Q: What does HSE06@PBE give for beta-sodium disulfide (at 6 GPa)?
A: The theoretical band gap is 2.45 eV.

Task: estimate the r2SCAN result for a sheet of Sb4S3Te3.
Answer: theoretical band gap 0.15 eV

Task: estimate the PBEsol result for Au4CuAgSn6 (P3m1) (+1.5% uniaxial strain along [0001]).
Answer: theoretical band gap 0.00 eV

Q: What does PBE0 give for NaLiSO (P3m1) (at 20 GPa)?
A: The theoretical band gap is 0.76 eV.